Computed values

transition-state theory on HSE06-D3(BJ)//r2SCAN+rVV10 gives bis(cyclopentadienyl)ruthenium adsorbed on a full inhibitor layer of (dimethylamino)trimethylsilane (bound by SiMe3(NMe2) + H* → SiC3H9* + C2H7N; 2.8 per nm²) on a-SiO2 slab with 4.1 surface OH per nm² (cell footprint 1.45 nm², gas pressure set to 10 Pa) (remark: not checked against measurements; one patch of a glass that a learned potential made; the slab has a lower form; with estimated vibrations) a log10 θ_eq of the intact molecule at 250 °C, neglecting reactions of -7.8.